DFT results

compound; case; method; remark; energy to press the molecule through the layer, relative to the gas [eV]
Al(CH3)3 adsorbed on Al-terminated γ-TiAl(110) precovered with 3.7 CH3CH(CH3)O per nm²; cell cross-section 1.37 nm^2; rev-vdW-DF2; "the search may have missed a lower arrangement of the layer; a rough estimate, and no saddle"; 0.13
MoO2Br2_ad on the Si termination of tetragonal MoSi2(112) already bearing Br adatoms at an areal density of 6.5 nm⁻²; cell cross-section 1.24 nm^2; RPBE//rev-vdW-DF2; "the layer has a lower arrangement that the search missed; a rough estimate, and no saddle"; 1.14
Ti(CH3CH(CH3)O)4 adsorbed on Si-terminated C54-TiSi2(111) precovered with 4.4 I per nm²; cell cross-section 1.82 nm^2; optB88-vdW//rev-vdW-DF2; "a rough estimate, and no saddle; the path's top lies elsewhere"; 0.72
SiH4 on the (111) surface of rhodium precovered with 11.9 fluorine atoms per nm²; cell cross-section 1.01 nm^2; rev-vdW-DF2; a rough estimate, and no saddle; 0.42
H2 adsorbed on the Si-terminated TaSi2(10-12) surface pre-covered by 9.2 Cl nm⁻²; cell cross-section 1.53 nm^2; RPBE//rev-vdW-DF2; "may include a further rebuilding of the surface; the layer is metastable; a rough estimate, and no saddle"; 0.96
Mo(N(CH3)2)4 adsorbed on Mo(321) precovered with 3.0 N(CH3)2 per nm²; cell cross-section 1.67 nm^2; rev-vdW-DF2; a rough estimate, and no saddle; 1.09